First-principles data

Crystal & Space group & Case & Method & Remark & Result \\
\hline
surface reaction CH2NH2* → CH2NH* + H* on the Si-terminated IrSi(011) surface (axes b < a < c) & - & - & RPBE//rev-vdW-DF2 & not checked against measurements & reaction energy with each species adsorbed separately 0.17 eV \\
amorphous In-Ga-Zn oxide (In:Ga:Zn = 2:1:1) & - & H atom (neighbours Ga at 1.69 Å (which has 3 O), In at 2.03 Å (5 O); nearest O at 2.53 and 2.61 Å) at an O vacancy holding one H (charge -1; as H on metal; the missing O was bonded to 1 In and 2 Ga; nearest metals Ga at 1.8 Å, In at 2.1 Å, Ga at 2.7 Å, In at 3.2 Å and Zn at 3.3 Å) & LAK on r2SCAN geometries & such values missed their lab check, which had only other elements; a learned potential made the glass; it may ionize in a larger cell; metals trap two of the electrons, and in HSE06 such forms are almost never as stable as charge +1; includes a lasting rearrangement of the glass & NQCC C_Q for ²H 0.046 MHz; electric-field-gradient (EFG) asymmetry η 0.55 \\
gaseous Nb(O)Me2 & - & name: dimethyloxoniobium & ωB97M-V without VV10//ωB97X-D3(BJ) & - & dipole moment 3.21 D \\
amorphous InGaZnO_x (In/Ga/Zn molar ratio 1/4/1) & - & O atom (bonded to 2 Ga and 1 Zn; 3.34 Å from the defect) at interstitial H (charge +1; as a hydroxyl; nearest metals Ga at 2.5 Å, Zn at 2.5 Å, In at 3.0 Å, Ga at 3.4 Å and In at 3.4 Å) & HSE06 on r2SCAN geometries & such values missed their lab check; a learned potential made the glass; the sign means little, as η is near 1 & oxygen-17 quadrupolar coupling C_Q -4.57 MHz \\
PdAl & P2_13 & - & GGA-PBEsol & not checked against measurements & total Fermi surface area, summed over both spins 16.2 Å⁻²; average Fermi velocity 6.28 ×10⁵ m/s; density of states at the Fermi level 0.253 states/(eV atom) \\
CoSi2 & Fm-3m & freestanding 0.6-nm-diameter nanowire oriented along the [100] direction, 12 atoms per repeat, as Co4Si8 & r²SCAN & - & bond deficit of the ideal cut normalised to the bulk bond count (r_cut = 2.76 Å) 36 %; fraction of undercoordinated atoms in the ideal bulk-cut structure 92 % \\
α-cristobalite SiO2(101) with 4.9 single silanols per nm² & - & etch step (*O)3SiF + H2S(g) → (*O)2SiF(SH) + *OH (H2S breaking the Si-O back bond), 1.63 nm² cell & HSE06-D3(BJ)//r2SCAN+rVV10 with a ωB97M-V cluster correction & r2SCAN+rVV10 missed its lab check on barriers & E_act (adsorbed reactants → TS) 2.08 eV; TS energy relative to isolated reactants 1.59 eV; energy barrier for the reverse reaction 0.43 eV \\
Mn-doped tetragonal (P42/nmc) Hf0.5Zr0.5O2 with Mn on 9.38% of cation sites and compensating vacancies on 4.69% of O sites & - & stress-free, one quasi-random Zr15Hf14Mn3O61 cell & r²SCAN & not checked against measurements; the tetragonal cell is distorted, and is tetragonal only on average & mean electronic dielectric constant 4.83 \\
gas-phase oxidative addition CoCp(CO) + Si2H6 → Co(SiH3)2Cp(CO) & - & - & ωB97X-D3(BJ) & - & entropy change of the reaction at 298 K and 1 bar -191.6 J/(mol K); reaction zero-point energy change ΔE_ZPE 15.3 kJ mol⁻¹ \\
bare Cu(111) surface & - & C atom (in C2H6N; bonded to 3 H and N; one of 2 alike) of the adsorbed product of the step SiMe3* → SiMe2* + Me* (earlier: SiMe3(NMe2) dissociates at its bond to NMe2), coverage 1.14 per nm² & r2SCAN ΔSCF on r2SCAN+rVV10 geometries & its lab check passed, but had no case like this; the product may have lower forms & binding energy of the C 1s photoemission line (zero at the Fermi level, calibrated using one measured line) 285.06 eV \\
gas-phase reaction ZnCl(OSiH3)⁻ → ZnCl⁻ + SiH3O & - & - & ωB97M-V//ωB97X-D3(BJ) & not checked against measurements & D(0 K) 3.22 eV \\
a free-standing (101) film of 12 cation layers cut from monoclinic (P21/c) Hf0.5Zr0.5O2 & - & Hf and Zr in alternate planes, bare & r2SCAN+rVV10 & not checked against measurements; the k-mesh can miss a band edge & E_vac − E_VBM averaged over both surfaces 6.24 eV; average electron affinity (EA) of the top and bottom surfaces 1.85 eV; calculated energy gap (counting any surface states) 4.38 eV \\